Simulation summary

Calculations on AlN2Zr4 (Cmcm, #63) with DFT-r2SCAN yield a V/N of 16 Å^3/atom.

With DFT-r2SCAN, we obtain for Ir5PdZr6 (P2/m, #10) a V/N of 18 Å^3/atom.